## low-density a-InGaZnO$_4$ (ρ = 5.24 g/cm³), In atom (bonded to 5 O at 2.00 to 2.33 Å), pristine, quenched model 5
HSE06 on r²SCAN geometries results
remark: such values missed their lab check, which had only other elements; a learned potential made the glass
¹¹⁵In C_Q: -347 MHz